Formula  Space group  Case  Functional  Remark  Result
IGZO (InGaZnO4)  P2/m  Si–vacancy complex (Si_Ga–V_Ga), Ga and Zn ordered in rows, charge -1, spin 1/2, about C1 symmetry, nucleus: Ga with 5 O at 1.85 to 2.20 Å, 1.89 Å from the atom with the most spin  HSE06  this charge is never the stable one; the isotropic part lacks core polarization  principal value of A(⁶⁹Ga) closest to zero -89.6 MHz; ⁶⁹Ga A-tensor eigenvalue of intermediate magnitude -90.9 MHz; ⁶⁹Ga principal hyperfine coupling constant (largest in magnitude) -92.8 MHz
free-standing (001) slab of monoclinic (P21/c) ZrO2 with 6 cation layers  -  2x1 slab supercell without adsorbates  r²SCAN+rVV10  not checked against measurements; the k-mesh can miss a band edge  mean IE of the two faces 8.11 eV; electron affinity E_vac − E_C (avg. of both sides) 3.84 eV; calculated band gap (counting any surface states) 4.27 eV
SiHCl3 adsorbed on bare α-Al2O3(0001)  -  coverage 0.73 per nm², reacted: split into SiHCl2 (on Al and O) and Cl (on Al), 1 Si-Cl bond opened  RPBE-D3//r²SCAN+rVV10  not checked against measurements; other products may be lower  reactive adsorption energy relative to the gas-phase molecule (negative = exothermic) -2.08 eV
gas-phase reaction Ni(C2H4)(CO)3 → Ni(C2H4)(CO)2 + CO  -  -  PBE0-D3(BJ)  this method missed its lab check  DH_298 (bond dissociation enthalpy) 67.6 kJ/mol; reaction entropy ΔS_r (298 K, 1 bar) 137 J/(mol K)
CaAg  Cmcm  (110) top surface, current along [001], single crystal with fully diffuse surfaces  r²SCAN + a Boltzmann size-effect model  not checked against measurements; its bulk resistivity comes from a calculation that missed its lab check  ρ(295 K) of a square wire, w = h = 5 nm 21.1 uOhm cm; ρ(295 K) of a square wire, w = h = 10 nm 14.6 uOhm cm; ρ(295 K) of a square wire, w = h = 20 nm 11.1 uOhm cm
antipolar orthorhombic (Pbca) HfO2 with Zr on 50% of the cation sites, with the dopants filling adjacent cation planes in turn, normal to the polar phase's a axis  -  stress-free, Hf16Zr16O64 cell  HSE06 on r²SCAN+rVV10 geometries  not checked against measurements  ΔE_HOMO relative to the polar Pca2_1 phase, aligned at the anions -0.12 eV; CBM position referenced to the CBM of the polar Pca21 phase, using anion alignment -0.19 eV
β-gallium oxide  -  Zn substitutional on Ga, charge +1, spin 1, on the Ga site with 4 O at a mean 1.84 Å, about Cs symmetry, nucleus: O with 2 Ga at 1.91 to 2.04 Å and 1 Zn at 2.01 Å, with the most spin, mean of 2 alike  HSE06  -  ¹⁷O HFC principal value A_ii (lowest in magnitude) 20.2 MHz; ¹⁷O HFC principal value A_ii (second largest in magnitude) 20.4 MHz; ¹⁷O principal hyperfine coupling constant (largest in magnitude) -146 MHz; core spin-polarisation contribution to A_iso(¹⁷O) 47.8 MHz
atomic N adsorbed on bare W(110)  -  coverage 0.88 per nm²  r²SCAN+rVV10  this method missed its lab check  adsorbate binding energy E_b (more negative = stronger binding) -6.96 eV; adsorption energy per half N2 molecule consumed, free N2 as reference -2.17 eV